DFT results

a SrBi₂O₆(112̄0) slab (P3̄1m, #162) (8.4 Å film) was studied in optB88-vdW, where its ionization energy equals 7.2 eV.
Within PET-OMAD-S (machine-learned potential), a neutral vacancy on the Zn sublattice (V_Zn) in Ca₃Ag₇Zn₂ (C2/m, #12) (36-atom cell, from the pure elements) is found to have a formation energy of 0.8 eV.
A Pb dopant on a Bi site (Pb_Bi) in La₅Cu₂Bi (I4/mcm, #140) (1 in 4) was studied in r2SCAN+rVV10, where its substitution energy equals 0.7 eV.
Within DFT-r2SCAN, Hg substituting for Ga in Ti3Cu2Ga (P4/mmm) (1 in 4) is found to have a lattice constant a of 2.808 Å, a lattice constant c of 11.25 Å, a mean distance from the doped site to its 12 nearest neighbours of 2.832 Å and a change in volume per atom of 1.855 %.
YInSnBr6 (P312) was studied in DFT-PBEsol, where its bulk modulus equals 15 GPa.
a Fe₃GaAl₂(110) slab (P4/mmm, #123) (8.1 Å film) was studied in DFT-r2SCAN, where its net magnetic moment equals 1.1 μB/atom.
Within OFR2, an Al dopant on a Zn site (Al_Zn) in ZnNi₂Se₄ (I4₁/amd, #141) (1 in 4) is found to have a density of states within about 0.4 eV of the Fermi level of 0.642 states/eV per atom.
TaMo₅Ir₆ (Pmm2, #25) was studied in DFT-r2SCAN, where its density equals 16.75 g/cm³, its mean distance to the nearest neighbour equals 2.716 Å, its lattice constant a equals 2.776 Å, its lattice constant b equals 13.47 Å, its lattice constant c equals 4.812 Å and its mean distance from Mo to its 12 nearest neighbours equals 2.764 Å.